Calculated properties

α-cristobalite SiO2(101) with 4.9 single silanols per nm², O atom (in ClH3MoO3; bonded to H and Mo; accepting an H bond from O; one of 2 alike) of the adsorbed product of the step O-MoCl2(OH)2* + H2O → O-MoCl(OH)3* + HCl (earlier: MoCl5 binds at O-H and loses Cl as HCl, then H2O replaces the grafted group's Cl with OH, releasing HCl (twice)), coverage 0.61 per nm²; PBEsol ΔSCF on r²SCAN+rVV10 geometries (remark: not checked against measurements; the product may have lower forms); oxygen 1s core-electron binding energy shift (ΔCEBE) from O bonded to 2 H in gaseous H2O -2.53 eV
SiMe3(OMe) adsorbed on bare anatase TiO2(101), coverage 0.86 per nm², intact; RPBE-D3//r²SCAN+rVV10 (remark: not checked against measurements); adsorption energy (negative if bound) -0.99 eV
adlayer of TiCp on N/Ti-terminated TiN(100), A = 1.07 nm²; rev-vdW-DF2 (remark: lies above a mixture of thinner and denser layers in rev-vdW-DF2); Φ(θ = 1.9 nm⁻²) 3.37 eV; average net Bader charge on each adsorbate at 1.9 nm^-2 0.30 e
gaseous AlH(NCO)⁻, singlet, anion of: hydrido(isocyanato)aluminium; ωB97X-D3(BJ); Al–H distance 1.688 Å; Al–N distance 1.924 Å; angle H-Al-N 94 degrees
a shorted capacitor of wurtzite GaN (0001) between N-ended NbN(111) electrodes, 8 cation planes thick, rock-salt NbN strained to fit the film, abrupt single-domain model, planes counted from the interface that the polarization points away from; r²SCAN+rVV10 (remark: not checked against measurements); DOS at the Fermi level in cation layer 7 0.0015 per eV per cation; DOS at the Fermi level in cation layer 8 0.011 per eV per cation
one Ar atom + pristine 1L-MoSe2 (1H phase, no substrate), at the TS for diffusion through the layer; r²SCAN+rVV10; guest–midplane distance 0.00 Å; q_Bader(Ar) -0.19 e; distance from the guest Ar to the nearest Mo atom in the sheet 2.29 Å; pore expansion ⟨Δr_∥⟩ (mean in-plane displacement of the nearest atoms, positive away from the guest) 0.38 Å; largest atomic shift in the 2D host lattice 0.38 Å; strain energy of the sheet 4.07 eV
amorphous Ga-Zn oxide (Ga:Zn = 1:5), O atom (neighbours Ga at 1.88 Å (which has 4 O), Zn at 1.96 Å (4 O), Zn at 2.09 Å (4 O), Zn at 2.18 Å (4 O); 2.66 Å from the defect) at an O vacancy (charge +2; the missing O was bonded to 1 Ga and 2 Zn; nearest metals Zn at 2.3 Å, Zn at 2.6 Å, Zn at 2.7 Å, Zn at 2.7 Å and Ga at 3.1 Å); r²SCAN ΔSCF (remark: not checked against measurements; a learned potential made the glass; includes a lasting rearrangement of the glass; without the cell's charged background, about 0.2 eV higher per unit of positive charge); O 1s chemical shift in binding energy, referenced to the average of all O sites in the defect-free film 0.28 eV
Cl-passivated Si(001)-(2×1) with +1.5% biaxial in-plane strain, reaction GeH4(g) + Cl* → H* + GeH3Cl(g) (exchange with a surface group; the two bonds swap partners) at a surface Si atom, surface supercell of 2.44 nm²; transition-state theory on HSE06-D3(BJ)//r²SCAN+rVV10 (remark: not checked against measurements); log10(rate/s⁻¹) per free site from the gas at 1 Torr, 400 °C -7.6; log10(rate/s⁻¹) per free site from the gas at 1 Torr, 600 °C -5.1; log10(rate/s⁻¹) per free site from the gas at 1 Torr, 800 °C -3.5; log10(rate/s⁻¹) per free site from the gas at 1 Torr, 1000 °C -2.3
cubic boron nitride, gallium replacing boron, μ_i = μ_i(pure element) for every species; HSE06 hybrid DFT (remark: not checked against measurements); midgap formation energy 4.72 eV; energetically most favorable charge state, Fermi level halfway between VBM and CBM 0.00 e; defect formation energy at the valence band maximum (q = 0) 4.72 eV
CH3C(C)CHCCH3* + O* → CH3C(C)CHCCH2* + OH* on Ru(0001); rev-vdW-DF2; TS C···H distance (bond cleavage) 1.41 Å; H-O bond length in the transition state (forming bond) 1.32 Å; absolute value of the transition-state imaginary frequency, frozen slab 1504 cm^-1; net QTAIM charge on the adsorbate in the transition state -1.54 e; ΔZPE‡ (forward) -0.15 eV
the reaction SiHN(C(CH3)(NCH(CH3)2))(CH(CH3)2)* → SiN(C(CH3)(NCH(CH3)2))(CH(CH3)2)* + H* on Si-terminated CoSi2(111); harmonic transition-state theory on rev-vdW-DF2 (remark: this method missed its lab check on barriers); 200 °C forward rate constant, log10(k/s⁻¹) 4.0; 300 °C forward rate constant, log10(k/s⁻¹) 5.6; 400 °C forward rate constant, log10(k/s⁻¹) 6.7; log10 of the reverse rate coefficient in s⁻¹ per surface site at 300 °C, for unit coverages of the reacting species 0.7
aq. reaction producing SiF(OH)(GeH3)2 + SiH4 from HF + Si(OH)(GeH3)2(SiH3), un-ionized molecules at 1 M in pure water, without explicit solvation; LC-ωPBE-D3(BJ)/SMD//B3LYP-D4 (remark: checked against only a few measurements; the continuum hydrates HF too weakly); Gibbs free energy change for the reaction at 25 °C -119.7 kJ/mol
gaseous GeCl2(NHMe2); PBE0-D3(BJ); R(Ge-Cl), central atom-ligand 2.251 Å; R(Ge-N), central atom-ligand 2.164 Å; IAO net atomic charge on the central germanium atom 0.51 e; QTAIM charge on the central Ge 1.11 e
AgCl(100), top Ag atom (originally bonded to 4 Cl) carrying 1 CF3COO (the surface has 1 Cl fewer), 1.81 nm² cell; r²SCAN+rVV10 (remark: the whole slab distorted, so it may not be the real surface); Ag Bader charge 0.60 e; total Bader charge on the ligands -0.79 e; outward displacement of the Ag atom -0.04 Å; shortest surface bond of the Ag atom 2.51 Å; N_b(Ag–surface), remaining 3
aqueous wet-etch step in which water, with help from NH3, breaks the Si-O bond of the low-k OSG model Si(CH3)(OH)2-OSiH3, 3 additional explicit water molecules, 1 M etchant, associative mechanism; ωB97M-V/SMD//B3LYP-D4 (remark: this method missed its lab check); Gibbs free energy of activation ΔG‡ at 25 °C for the greatest climb from the reactants or any previously reached minimum 69.8 kJ/mol; log₁₀(k_TST/s⁻¹) per bond (25 °C, [etchant] = 1 M) 0.6; common logarithm of the per-bond second-order rate constant k_2 in L mol⁻¹ s⁻¹ (Eyring theory, 25 °C, infinite dilution) 0.6
gaseous InMeEt, name: ethyl(methyl)indium; ωB97M-V//ωB97X-D3(BJ); contribution of indium 5p atomic orbitals to the molecular orbital that loses an electron on vertical ionization 40 %; contribution of indium 5s atomic orbitals to the molecular orbital that loses an electron on vertical ionization 24 %; contribution of carbon 2p atomic orbitals to the molecular orbital that loses an electron on vertical ionization 22 %; contribution of hydrogen 1s atomic orbitals to the molecular orbital that loses an electron on vertical ionization 4 %; weight of the vertical-ionisation hole orbital outside the span of the occupied free-atom shells 7 %; rms radius of the hole orbital for vertical ionization 2.0 Å
gaseous Ga(NH2), name: amidogallium; binary-encounter-Bethe (BEB) theory on Hartree-Fock orbitals with an ωB97M-V threshold (remark: not checked against measurements); total electron-impact ionization cross section at 10 eV 0.165 Å²; total electron-impact ionization cross section at 12 eV 0.744 Å²; total electron-impact ionization cross section at 15 eV 1.56 Å²; total electron-impact ionization cross section at 20 eV 2.83 Å²; total electron-impact ionization cross section at 30 eV 4.41 Å²; total electron-impact ionization cross section at 50 eV 5.65 Å²
low-density non-crystalline InGaZnO4 (mass density 5.24 g/cm³), O atom (bonded to 2 In and 1 Zn at 1.97 to 2.06 Å), quenched structure 2, no defects; HSE06 on r²SCAN geometries (remark: such values missed their lab check; a learned potential made the glass); electric quadrupole coupling constant C_Q of the O-17 nucleus 5.30 MHz
coincidence interface of RuAl(110) with Ta-terminated WC-type TaN(0001), periodic interface cell with 6:10 surface cells, 24.7° between the lattices, TaN strain 1.6% × -0.5%; r2SCAN meta-GGA (remark: not checked against measurements; an idealized interface); W_cl inside RuAl (interfacial RuAl layer stays attached) 4.23 J/m2
Co in Fm-3m, Mn-Mn pair (Mn on Co's site), 108-site supercell, 3.52 Å apart, on lattice sites 3.51 Å apart, sharing 4 host neighbours, parallel moments; PBEsol on rescaled r²SCAN geometries (remark: the same calculation in r2SCAN missed its lab check on indium's pairs in Cu and Ag); E_bind (> 0 attractive, < 0 repulsive) -0.023 eV
carbon in Fd-3m, no. 227, interstitial titanium, charge state q = 0; r2SCAN meta-GGA; Ti self-force constant along the softest principal axis 54.1 eV/Å²; on-site force constant of Ti along the intermediate principal axis 54.1 eV/Å²; largest eigenvalue of the on-site force-constant matrix of Ti 106 eV/Å²
Cp/Al-terminated Al3Ta(110), A = 1.86 nm²; RPBE//rev-vdW-DF2 (remark: not checked against measurements); E_f per adsorbate at 3.8 nm⁻² (average, referenced to CH4(g) and H2(g)) 6.84 eV; E_f per adsorbate at 4.3 nm⁻² (average, referenced to CH4(g) and H2(g)) 7.00 eV; E_f per adsorbate at 4.8 nm⁻² (average, referenced to CH4(g) and H2(g)) 7.38 eV; E_f per adsorbate at 5.4 nm⁻² (average, referenced to CH4(g) and H2(g)) 7.70 eV
β-silicon nitride, interstitial tin, at the energy minimum of the migration path; DFT (PBEsol) (remark: not checked against measurements); minimum principal component of the elastic dipole tensor, charge state +2, Fermi level at the valence band maximum (positive for expansion) -1.2 eV; elastic dipole tensor, middle principal component, q = +2, E_F at VBM, positive if the defect expands the lattice 15.5 eV; highest elastic dipole principal value for the defect with charge +2, Fermi level at the top of the valence band (expansion positive) 15.5 eV
4H-SiC(0001), with one H on each top Si atom, adsorbed product of the step Si-H* + SiMe3(NMe2) → Si-SiMe3* + HNMe2, coverage 1.02 per nm²; r²SCAN on r²SCAN+rVV10 geometries (remark: the product may have lower forms); change in the vacuum energy level from the adsorbate-free to the adsorbate-covered surface -0.35 eV
bare Pt(111), inhibitor layer of acetylacetone (enol) (bound by Hacac → C5H7O2* + ½ H2), 1.67 nm² cell; rev-vdW-DF2//r²SCAN+rVV10 (remark: r2SCAN+rVV10 missed its lab check on layers' densities and losses; the first product reacted further); saturation uptake per unit area, until sites run out or further molecules gain over 0.9 eV less than the first 2.4 molecules per nm²
single gas-phase pair of neutral Nb and La atoms, lowest potential curve found, separated-atom asymptote set to zero; scalar-relativistic Hartree-Fock (remark: not checked against measurements); interaction energy at a separation of 0.8 Å 649.3 eV; interaction energy at a separation of 0.9 Å 415.7 eV; interaction energy at a separation of 1 Å 274.0 eV; interaction energy at a separation of 1.1 Å 181.1 eV; interaction energy at a separation of 1.2 Å 120.8 eV; interaction energy at a separation of 1.3 Å 80.32 eV
PdCd in P4/mmm, r2SCAN structure; DFT (PBEsol); average Fermi velocity 11.7 ×10⁵ m/s
Cu at the coincidence interface of Ru(0001) with TiN(001), one solute atom per 1.01 nm², matched at 16:11 surface cells, rotated by 4.3°, TiN strained by 3.1% and -0.2%; r2SCAN meta-GGA (remark: this method missed its lab check; an idealized interface, with no sites tried inside the TiN; may not be fully relaxed); Rice-Wang embrittlement energy per solute atom, signed negative for embrittlers and positive for cohesion enhancers, solute ending up on the Ru fracture surface 0.37 eV; Δ(2γ_int), solute on the Ru fracture surface 0.06 J/m2
gas-phase reaction Si(OCH3)3(CH2CH2CH3) + Si(OH)(CH3)(OSiH3)2 → Si(CH3)(OSiH3)2(OSi(OCH3)2(CH2CH2CH3)) + CH3OH, second reactant: a molecular model of a silanol beside a methyl; surface modeled: a low-k organosilicate; ωB97X-D3(BJ); newly formed Si–O bond distance in product 1 1.63 Å; Mayer bond order (MBO) of the newly formed Si–O bond in the first product 1.14; first-product Hirshfeld net charge on the reaction-site Si 0.52 e; length of the newly formed H–O bond in the second product 0.96 Å; Mayer bond order of the second product's new hydrogen–oxygen bond 0.98
cubic Y2O3 in Ia-3, N on O's site, charge 0, spin 1/2, about C1 symmetry, nucleus: Y with 5 O at 2.26 to 2.32 Å and 1 N at 2.29 Å, 2.29 Å from the atom with the most spin; DD-PBE0 on HSE06 geometries (remark: the isotropic part lacks core polarization); ⁸⁹Y Fermi contact coupling a_iso 8.19 MHz; anisotropic ⁸⁹Y hyperfine parameter b (A∥ = a + 2b) -0.22 MHz
molybdenum disilicide in I4/mmm, no. 139, C11b, [100](013) shear, all other σ_ij = 0; DFT (PBEsol) (remark: not checked against measurements); engineering shear strain γ_m corresponding to the stress maximum 21 %
pristine (010) facet of Pnma NiSi (smallest lattice constant b), Si atom (in C2H6ClSi; bonded to 2 C and Cl, and to Si of the surface) of reacted SiMe2Cl2 (split into C2H6ClSi (on Ni and Si) and Cl (on Si)), θ = 0.89 nm⁻²; RPBE ΔSCF on r²SCAN+rVV10 geometries (remark: not checked against measurements; the thin slab distorts; the surface is metastable, as it has a lower form; other products may be lower); core-level Si 2p3/2 binding-energy shift (relative to Si bonded to 2 C and 2 Cl in gaseous SiMe2Cl2, after adding the adsorbate-free surface's work function) -2.75 eV